Computed values

- Ba$_{3}$Sr$_{3}$Ga$_{2}$N$_{6}$ (P$\bar{6}$, no. 174): DFT (r2SCAN) theoretical density 5.03 g/cm3, energy relative to competing phases 30 meV atom⁻¹, crystal binding energy relative to isolated atoms 3.99 eV/atom